Simulation summary

rev-vdW-DF2 gives Zn on B's site beside a vacancy of N in free-standing monolayer h-BN a favored charge state with the Fermi energy at the gap centre of 0.00 e.
r2SCAN gives Si at the Ir(111)/TiN(111) coincidence interface with Ti-terminated TiN (area per solute 1.02 nm², supercell with 16:13 surface cells, rotation angle 13.9°, in-plane strains in TiN of 0.8% and 0.8%) (remark: not checked against measurements; an idealized interface, with no sites tried inside the TiN; the conductor would break within itself first) a free-surface segregation energy in iridium, solute on the Ir fracture surface, referenced to a bulk substitutional site (negative if bound) of -0.95 eV.
ωB97M-V/SMD//B3LYP-D4 with no outer waters gives [In(NH<sub>3</sub>)<sub>5</sub>(H<sub>2</sub>O)]3+ (solvent: water) (singlet state, octahedral geometry) an IAO partial charge of In of 1.62 e, an average net charge per ammonia ligand from IAO population analysis of 0.24 e, a q<sub>IAO</sub>(H2O ligand) of 0.16 e and a maximum hydrogen IAO charge of 0.436 e.
PBEsol predicts that the Σ5 (310)[001] symmetric tilt coincidence-site-lattice boundary in CsCl-type IrAl with Co occupying the Ir site (0.85 nm² per solute atom) (remark: not checked against measurements) has an effect of solute on work of separation, per solute atom, Rice-Wang (positive = cohesion-enhancing, negative = embrittling), ground-state solute site on either fracture surface of 0.18 eV.
HISS predicts that a Si dangling bond (backed by two C and one N) near the interface of nitrided SiO2 on 4H-SiC(11-20) (0.6 Å into the 4H-SiC from interface 1, total charge 0, reaction: Si• + HCl → Si-Cl + H) (remark: one path at one site in one model; the start is hardly a minimum; the reactants have a lower arrangement; not checked against measurements) has a forward activation energy of 0.01 eV.
RPBE//r2SCAN+rVV10 predicts that the reaction NH2(surface) + 1/2 Br2(g) → Br(surface) + 1/2 N2(g) + H2(g) on β-Si<sub>3</sub>N<sub>4</sub>(0001) with 6.0 NH<sub>2</sub> and 6.0 NH per nm², after Br-for-NH<sub>2</sub> exchange at 6.0 per nm² (1.50 nm² surface cell) (remark: not checked against measurements) has a ΔE<sub>r</sub> averaged over coverage from 0 to this value of 0.07 eV.
PBEsol with a finer k-mesh on r2SCAN+rVV10 geometries gives a shorted capacitor of polar (Pca21) HfO2 (111) between N-ended VN(111) electrodes (6 cation planes thick, rock-salt VN strained to fit the film, abrupt single-domain model, polarization counted from cubic fluorite) (remark: the same calculation in r2SCAN+rVV10 missed its lab check; the electrode is strained by up to 7.3%; an electrode reconstructed; sensitive to the k-mesh; sensitive to spin; includes any change in the interface's bonding) an n-type Schottky barrier for P away from the electrode relative to P toward it of -0.19 eV.
ωB97M-V/SMD//B3LYP-D4 predicts that the intermediate in the aqueous cleavage of the Si-N bond of Si(OH)3-NH2 (a cluster model of silicon nitride) by HF (3 further explicit waters, etchant at 1 mol/L, associative path; at this point: adduct) has a bond order (Wiberg) of the Si–N linkage to the departing fragment of 0.44, an IAO charge on the central Si atom of 1.92 e, a net atomic charge of the leaving N from IAO population analysis of -0.78 e and a Wiberg bond order of the new Si–F bond of 0.51.